Simulation summary

We ran mBEEF on Sr2Ir4InGe3 (space group P-4m2) and found that its computed band gap is 0.00 eV.
When MoH3F3 (space group R3m, rhombohedral) (under an applied pressure of 4 GPa) is calculated with DD-RSH-CAM, the computed band gap is 5.73 eV.